DFT results

crystal  symmetry  system  theory  remark  result
dissociation of adsorbed CH3C into adsorbed CH2C and adsorbed H on the Si-terminated (021) surface of C49-TiSi2 (indexed with a < c < b)  -  -  r2SCAN+rVV10//rev-vdW-DF2  not checked against measurements  ΔE_rxn (species adsorbed separately) 0.33 eV
monoclinic HfO2(001) on amorphous SiO2  -  Hf atom (bonded to 7 O at 2.00 to 2.22 Å; 2.6 Å from the defect's centre; 1.5 Å into the monoclinic HfO2 from the interface) at interstitial H (charge +1; 0.4 Å into the amorphous SiO2 from the interface) in a stack  PBEsol ΔSCF on HSE06 geometries  atoms' shifts narrowly missed their lab check; one small model of the interface; the frozen core made Hf's shifts 21% too large in test molecules  Hf 4f CLS vs. the same atom with the defect absent 0.69 eV; Hf 4f core-level shift in the initial-state approximation, with respect to the same atom in the absence of the defect 0.70 eV; core-hole screening contribution to the Hf 4f shift with respect to the same atom in the absence of the defect -0.01 eV
a shorted capacitor of tetragonal (P4mm) BaTiO3 (001) between Ir(001) electrodes  -  16 cation planes thick, ending in TiO2 below and BaO above, fcc Ir strained to fit the film, abrupt single-domain model, polarized away from the top interface, planes counted from the interface that the polarization points away from  r2SCAN+rVV10  not checked against measurements  out-of-plane polar cation–anion displacement δz in cation plane 13 0.08 angstrom; out-of-plane polar cation–anion displacement δz in cation plane 14 0.09 angstrom; out-of-plane polar cation–anion displacement δz in cation plane 15 0.05 angstrom; out-of-plane polar cation–anion displacement δz in cation plane 16 0.12 angstrom
h-BN  P63/mmc  Gd on B's site, in the growth that favours it most, with chemical potentials relative to the elements of -2.83 eV for Gd and -1.77 eV for B  r2SCAN+rVV10 with HSE06 band edges + a polaron self-interaction correction  not converged with the cell's size; the guest's 4f shell is frozen; not checked against measurements  ΔEf(q = +1) with the Fermi energy at the VBM 3.39 eV
hydroxylated α-Al2O3(0001), with 5.1 terminal OH and 5.1 bridging OH per nm²  -  etch step *Al + *OH + HF(g) → *Al-F + H2O(g) (HF turning OH into H2O), 1.37 nm² cell  ωB97M-V//r2SCAN+rVV10  not checked against measurements  activation energy from the adsorbed state 0.23 eV; relative energy of the transition state, with the separated reactants as zero -0.56 eV; ETS − E_products(ads) 0.84 eV; overall barrier height with desorption, max(Ej − Ei) for state j after state i 0.91 eV
gaseous CdCl2  -  name: cadmium dichloride  r2SCAN-D4//ωB97X-D3(BJ)  not checked against measurements  adiabatic ionization energy 10.88 eV; vertical first electron affinity 0.65 eV; electron affinity (adiabatic) 1.62 eV; anion VDE 2.68 eV
perovskite phase of PbTiO3  -  (001) film at -3% biaxial strain, space group P4mm, pseudocubic axes a ≤ b  DFT-LDA  the same calculation in PBEsol on the r2SCAN+rVV10 structure missed its lab check; functionals give different forms of the perovskite cell  ε∞ along a 7.40; high-frequency dielectric constant along b 7.40; ε^∞_cc 6.78
amorphous In-Ga mixed oxide with a molar In-to-Ga ratio of 1:2  -  In atom (neighbours O at 2.14, 2.14, 2.18, 2.34, 2.59 and 2.60 Å; H at 1.90 Å; nearest metal In at 3.09 Å; 1.9 Å from the defect) at an O vacancy holding one H (charge +1; as H on metal; the missing O was bonded to 4 In; nearest metals In at 2.1 Å, In at 2.2 Å, In at 2.3 Å, Ga at 3.3 Å and In at 3.6 Å)  HSE06 ΔSCF on r2SCAN geometries  not checked against measurements; a learned potential made the glass; without the cell's charged background, about 0.2 eV higher per unit of positive charge  In 3d core-level binding energy shift relative to the In average in the defect-free film 0.64 eV
a single Nb adatom on bare TiN(100)  -  -  rev-vdW-DF2  the same calculation in r2SCAN+rVV10 missed its lab check on barriers; the program warned about an electronic state  hopping barrier along the easiest diffusion direction 0.279 eV
gas-phase dissociative electron attachment e⁻ + Zn(CH2SiMe3)Cl → Zn(CH2SiMe3)⁻ + Cl  -  -  r2SCAN-D4//ωB97X-D3(BJ)  not checked against measurements  reaction threshold energy from thermochemistry at 0 K 3.64 eV
amorphous Si3N4 with 4.3×10¹⁴ cm⁻² NH2 and 4.3×10¹⁴ cm⁻² NH  -  reaction N-H* + SiH(NMe2)3 → N-SiH(NMe2)2* + HNMe2 (SiH(NMe2)3 = tris(dimethylamino)silane), 1.16 nm² cell  r2SCAN+rVV10  one patch of a glass that a learned potential made; the slab has a lower form  Bader partial charge on the reacting H atom in the transition-state structure 0.51 e; Bader partial charge on the reacting Si atom in the transition-state structure 3.07 e
Zn2Lu  No. 74  r2SCAN structure, axes a < b < c  PBEsol + Boltzmann transport with a constant mean free path  the same calculation in r2SCAN missed its lab check  295 K ordinary Hall coeff. (low field, B along a, − for electrons, + for holes) -2.37 ×10⁻¹⁰ m³/C; ordinary low-field Hall coefficient RH for B ∥ b at 295 K (negative for electrons) 2.86 ×10⁻¹⁰ m³/C; RH (ordinary, B → 0, B ∥ c, T = 295 K, negative if electron-like) 1.44 ×10⁻¹⁰ m³/C; direction-averaged ordinary low-field Hall coefficient RH at 295 K (negative for electrons) 0.643 ×10⁻¹⁰ m³/C